Calculations on monoclinic Mg(HSeO3)2 (space group P21/c, #14) with r²SCAN yield a rate of change of band-gap energy with temperature at 300 K of -1.18 meV/K, a zero-point renormalisation (ZPR) of Eg of -781 meV, a band gap renormalization at 300 K of -988 meV, a ΔEg (0 K → 300 K) of -207 meV and a mean optical dielectric constant of 2.90. With r²SCAN, we obtain for trigonal Ba2(BO3)I (space group P-3m1, #164) a rate of change of band-gap energy with temperature at 300 K of -1.03 meV/K, a zero-point renormalisation (ZPR) of Eg of -380 meV, a band gap renormalization at 300 K of -593 meV, a ΔEg (0 K → 300 K) of -213 meV and a mean optical dielectric constant of 3.30. Calculations on mullite-type Bi2Al4O9 with r²SCAN yield a dE_g/dT due to thermal expansion at 300 K of 0.05 meV/K, a zero-point lattice expansion (ZPLE) contribution to the band gap ZPR of 16 meV and a lattice-expansion term of the band-gap renormalisation at 300 K of 26 meV. With r²SCAN, we obtain for cristobalite-type BPO4 a dE_g/dT due to thermal expansion at 300 K of -0.05 meV/K, a zero-point lattice expansion (ZPLE) contribution to the band gap ZPR of -47 meV and a lattice-expansion term of the band-gap renormalisation at 300 K of -52 meV. Calculations on tetragonal Ag2CdSiS4 (space group I-42m, #121) with r²SCAN yield an explicit (electron-phonon) part of the temperature derivative of the energy gap at 300 K of -0.30 meV/K, a band gap ZPR at fixed lattice parameters of -92 meV and a phonon-induced band gap shift at 300 K (fixed lattice, including zero-point motion) of -148 meV. With r²SCAN, we obtain for BiInSe2 (space group R3m) an explicit (electron-phonon) part of the temperature derivative of the energy gap at 300 K of -0.21 meV/K, a band gap ZPR at fixed lattice parameters of -32 meV and a phonon-induced band gap shift at 300 K (fixed lattice, including zero-point motion) of -83 meV. With r²SCAN, we obtain for beta-MgMoO4 an explicit (electron-phonon) part of the temperature derivative of the energy gap at 300 K of -1.21 meV/K, a band gap ZPR at fixed lattice parameters of -795 meV and a phonon-induced band gap shift at 300 K (fixed lattice, including zero-point motion) of -1003 meV. Calculations on orthorhombic Sr2ZnS3 (space group Pnma, #62) with r²SCAN yield a rate of change of band-gap energy with temperature at 300 K of -0.46 meV/K, a zero-point renormalisation (ZPR) of Eg of -153 meV, a band gap renormalization at 300 K of -232 meV, a ΔEg (0 K → 300 K) of -79 meV and a mean optical dielectric constant of 4.90. Calculations on rhombohedral ordered Mg0.5Zn0.5Te0.5Se0.5 (space group R3m, #160) with r²SCAN yield a dE_g/dT due to thermal expansion at 300 K of -0.06 meV/K, a zero-point lattice expansion (ZPLE) contribution to the band gap ZPR of -19 meV and a lattice-expansion term of the band-gap renormalisation at 300 K of -26 meV. With r²SCAN, we obtain for AgAuP3 (space group C2/m) (remark: By 300 K the gap moves by over half of itself, which is too much for a theory of second order) a dE_g/dT due to thermal expansion at 300 K of 0.15 meV/K, a zero-point lattice expansion (ZPLE) contribution to the band gap ZPR of 26 meV and a lattice-expansion term of the band-gap renormalisation at 300 K of 57 meV. With r²SCAN, we obtain for rhombohedral ordered LiTa0.5Nb0.5O3 (space group R3, #146) a rate of change of band-gap energy with temperature at 300 K of -1.03 meV/K, a zero-point renormalisation (ZPR) of Eg of -684 meV, a band gap renormalization at 300 K of -858 meV, a ΔEg (0 K → 300 K) of -174 meV and a mean optical dielectric constant of 4.80. Calculations on monoclinic Mg2CdTe3 (space group Cc, #9) with r²SCAN yield a rate of change of band-gap energy with temperature at 300 K of -0.78 meV/K, a zero-point renormalisation (ZPR) of Eg of -103 meV, a band gap renormalization at 300 K of -284 meV, a ΔEg (0 K → 300 K) of -181 meV and a mean optical dielectric constant of 5.60.